At the PBEsol level, a neutral vacancy on the Se sublattice (site 3 of 4) in KCr5Se8 (space group C2/m) (supercell size: 28 atoms) (remark: doubtful: it relaxed to a cell whose proportions differ from the given one's by over 8%) shows a total magnetization of the cell of 31.99 μB and a largest atomic spin magnetic moment of 3.207 μB.
At the HSE06 level, perovskite SrIrO3(001) (space group Pnma) (t_film = 11.0 Å) (remark: doubtful: it includes the strain energy of another functional's geometry) shows a surface energy per unit area of 1.14 J/m^2.